SrAuZn$_2$Al intermetallic (I4mm, No. 107) | DFT (r2SCAN) | E$_f$ -0.42 eV atom⁻¹
MnPd$_3$ intermetallic (P6$_3$/mmc, No. 194) | DFT (r2SCAN) | E$_f$ -0.34 eV atom⁻¹
iron zinc silicide (Fe$_9$ZnSi$_2$) (I4/mmm, No. 139) | DFT (r2SCAN) | E$_f$ -0.12 eV atom⁻¹
zirconium chromium silicide (Zr$_2$CrSi$_2$) (P4/mbm, No. 127) | DFT (r2SCAN) | E$_f$ -0.69 eV atom⁻¹
C14H13N2O6V (P-1) | r²SCAN+rVV10 | E$_f$ -0.38 eV atom⁻¹
Hf$_5$Al$_3$ intermetallic (P6$_3$/mcm, No. 193) | DFT (r2SCAN) | E$_f$ -0.34 eV atom⁻¹
LaWO$_4$Br (C2/m, No. 12) | DFT (r2SCAN) | E$_f$ -2.77 eV atom⁻¹
Sc$_4$Zn$_3$In intermetallic (R$\bar{3}$m, No. 166) | DFT (r2SCAN) | E$_f$ -0.44 eV atom⁻¹
platinum bismuth selenide (Pt$_3$Bi$_2$Se$_2$) (I2$_1$3, No. 199) | DFT (r2SCAN) | E$_f$ -0.34 eV atom⁻¹
cesium beryllium hydride (CsBeH$_3$) (C2/m, No. 12) | DFT (r2SCAN) | E$_f$ -0.32 eV atom⁻¹
yttrium aluminum silicide (Y$_2$AlSi) (Amm2, No. 38) | DFT (r2SCAN) | E$_f$ -0.74 eV atom⁻¹
HfNiPt (P4/nmm) | DFT (r2SCAN) | E$_f$ -0.82 eV atom⁻¹